Computed values

1. H diffusion along the coincidence interface of Cu(111) with N-terminated wurtzite AlN(000-1), matched at 13:9 surface cells, rotated by 13.9°, AlN strained by -2.2% and -2.2%: DFT-r2SCAN (remark: this method missed its lab check; an idealized interface; some host atoms leave their sites in the lowest form; the cell's two interfaces act on each other across the thin layer) energy of interstitial H above the most favourable H configuration there 0.07 eV
2. H diffusion along the coincidence interface of Ru(0001) with O-terminated α-quartz SiO2(0001), matched at 13:4 surface cells, rotated by 13.9°, SiO2 strained by -0.9% and -0.9%: DFT-PBEsol (remark: the same calculation in r2SCAN missed its lab check; an idealized interface; metastable, as the host can rebuild around the defect; some host atoms leave their sites in the lowest form) energy of interstitial H above the most favourable H configuration there 0.00 eV